Calculated properties

MgZn2O3 in Imm2, No. 44, +1% biaxial strain in the (001) plane by rigid-ion Morse (force field) → strain-induced change in total energy 0.510 meV/atom, mean biaxial stress (tension positive) 0.662 GPa
NbWMo2S8 in Pmm2, No. 25, -2% biaxial strain in the (010) plane by optB88-vdW → computed bandgap 0.00 eV